crystal & symmetry & system & method & ionization energy [eV] \\
\hline
(010)-oriented BaNCSCl surface & P21/m & 6.9 Å slab & PBE0@PBE & 6.48 \\